Computed values

bixbyite Y2O3, H_i–F_O center, charge 0, atom: Y with 1 H at 2.18 Å, 5 O at 2.22 to 2.36 Å and 1 F at 2.55 Å, 2.2 Å from the defect by PBEsol ΔSCF on r²SCAN geometries (remark: such values missed their lab check, which had only other elements) -> core-level Y 3d binding-energy shift (relative to the same site in the perfect crystal) 0.00 eV, core-level Y 3d binding-energy shift (relative to the mean over Y's sites in the perfect crystal) -0.03 eV